{"formula": "Ag₂Mo₂O₇", "sg": "P1̄, triclinic", "case": "(100)-plane biaxial strain: -1%", "xc": "GGA-PBEsol", "E_strain [meV/atom]": 0.595, "average in-plane normal stress (+ tensile, − compressive) [GPa]": -0.719}
{"formula": "TlC₄O₂F₂", "sg": "P1̄, triclinic", "case": "uniaxial strain ∥ [010]: -1.5%", "xc": "GGA-PBEsol", "E_strain [meV/atom]": 0.169, "uniaxial stress σ (positive in tension) [GPa]": -0.177}
{"formula": "Cd2Sn2AsSb3", "sg": "C2", "case": "-1.5% biaxial strain in the (100) plane", "xc": "r²SCAN", "E_strain [meV/atom]": 2.796, "average in-plane normal stress (+ tensile, − compressive) [GPa]": -0.848}
{"formula": "InAl₇As₇P", "sg": "Cm, monoclinic", "case": "(100)-plane biaxial strain: -3%", "xc": "SevenNet-0 (machine-learned potential)", "E_strain [meV/atom]": 18.55, "average in-plane normal stress (+ tensile, − compressive) [GPa]": -4.253}
{"formula": "GeSi3C3Sn", "sg": "P3m1", "case": "-3% uniaxial strain along [0001], other dimensions held", "xc": "r²SCAN", "remark": "doubtful", "E_strain [meV/atom]": 15.19}
{"formula": "Ni₂CuSn₄", "sg": "R3̄m, rhombohedral", "case": "+2% equibiaxial strain in (0001), other strain components zero", "xc": "PET-OMAD-S (machine-learned potential)", "E_strain [meV/atom]": 8.907, "average in-plane normal stress (+ tensile, − compressive) [GPa]": 3.704}
{"formula": "Mg6RhPt5", "sg": "Cmmm", "case": "-4.5% uniaxial strain along [010]", "xc": "PET-MAD-S 1.6 (machine-learned potential)", "E_strain [meV/atom]": 7.614, "uniaxial stress σ (positive in tension) [GPa]": -3.882}
{"formula": "PrTiGe", "sg": "P4/nmm, tetragonal", "case": "+2.4% equibiaxial strain in (100), other strain components zero", "xc": "SevenNet-l3i5 (machine-learned potential)", "E_strain [meV/atom]": 13.31, "average in-plane normal stress (+ tensile, − compressive) [GPa]": 3.693}
{"formula": "NaCaIrH₆", "sg": "P4/nmm, tetragonal", "case": "(001)-plane biaxial strain: +0.8%", "xc": "r²SCAN", "E_strain [meV/atom]": 0.307, "average in-plane normal stress (+ tensile, − compressive) [GPa]": 0.771}
{"formula": "MoSe₂", "sg": "P2₁/m, monoclinic", "case": "(001)-plane biaxial strain: -2.4%", "xc": "rev-vdW-DF2", "E_strain [meV/atom]": 14.99, "average in-plane normal stress (+ tensile, − compressive) [GPa]": -4.702}
{"formula": "Cr₂Mn", "sg": "C2/m, monoclinic", "case": "(010)-plane biaxial strain: -1.5%", "xc": "PET-OMat-S (machine-learned potential)", "E_strain [meV/atom]": 5.961, "average in-plane normal stress (+ tensile, − compressive) [GPa]": -5.760}
{"formula": "MgCdZnHgTe₄", "sg": "Pmm2, orthorhombic", "case": "uniaxial strain ∥ [010]: +1%", "xc": "PET-MAD-S 1.6 (machine-learned potential)", "E_strain [meV/atom]": 0.444, "uniaxial stress σ (positive in tension) [GPa]": 0.424}
{"formula": "scheelite-type BaWO₄", "case": "+2% equibiaxial strain in (100), other strain components zero", "xc": "GGA-PBEsol", "E_strain [meV/atom]": 4.176, "average in-plane normal stress (+ tensile, − compressive) [GPa]": 2.481}
{"formula": "C12H4I4O2S4", "sg": "P-1", "case": "+0.5% biaxial strain in the (100) plane", "xc": "optPBE-vdW", "E_strain [meV/atom]": -0.003, "average in-plane normal stress (+ tensile, − compressive) [GPa]": 0.073}
{"formula": "Ag₂SnS₂Te", "sg": "Cmc2₁, orthorhombic", "case": "uniaxial strain ∥ [100]: +0.5%", "xc": "r²SCAN", "E_strain [meV/atom]": 0.073, "uniaxial stress σ (positive in tension) [GPa]": 0.209}
{"formula": "A15 V₃Co", "case": "uniaxial strain ∥ [001]: -1%", "xc": "MEAM (force field)", "E_strain [meV/atom]": 0.645, "uniaxial stress σ (positive in tension) [GPa]": -1.605}
{"formula": "Al4CO4", "sg": "Cmc21", "case": "+1.5% uniaxial strain along [001]", "xc": "r²SCAN", "E_strain [meV/atom]": 1.378, "uniaxial stress σ (positive in tension) [GPa]": 2.536}
{"formula": "Cs₄Ca₂Cl₄IBr₃", "sg": "Amm2, orthorhombic", "case": "uniaxial strain ∥ [010]: -0.5%", "xc": "GGA-PBEsol", "E_strain [meV/atom]": 0.108, "uniaxial stress σ (positive in tension) [GPa]": -0.146}
{"formula": "Ta₃W₂Mo", "sg": "Cmmm, orthorhombic", "case": "(100)-plane biaxial strain: +1%", "xc": "EAM (force field)", "E_strain [meV/atom]": 3.919, "average in-plane normal stress (+ tensile, − compressive) [GPa]": 3.698}
{"formula": "W₅MoN₆", "sg": "P3m1, trigonal", "case": "(0001)-plane biaxial strain: +2%", "xc": "MACE-MPA-0 (machine-learned potential)", "E_strain [meV/atom]": 9.406, "average in-plane normal stress (+ tensile, − compressive) [GPa]": 5.968}
{"formula": "BaCu2S2", "sg": "I4/mmm", "case": "+1.8% shear strain between [001] and [100]", "xc": "MACE-MPA-0 (machine-learned potential)", "E_strain [meV/atom]": 0.392, "shear component of the stress tensor [GPa]": 0.355}
{"formula": "UPt2In", "sg": "I4/mmm", "case": "+1% biaxial strain in the (001) plane", "xc": "MACE-MPA-0 (machine-learned potential)", "E_strain [meV/atom]": 2.059, "average in-plane normal stress (+ tensile, − compressive) [GPa]": 1.646}
{"formula": "BaSrZr2O6", "sg": "Imm2", "case": "+2% uniaxial strain along [100]", "xc": "rSCAN", "E_strain [meV/atom]": 3.928, "uniaxial stress σ (positive in tension) [GPa]": 4.487}
{"formula": "GeSi5", "sg": "C222", "case": "+3% biaxial strain in the (001) plane", "xc": "r²SCAN", "E_strain [meV/atom]": 19.23, "average in-plane normal stress (+ tensile, − compressive) [GPa]": 4.866}